Simulation summary

formula; method; theoretical minimum direct energy gap [eV]
wurtzite-derived Zn2PN3; TASK; 4.551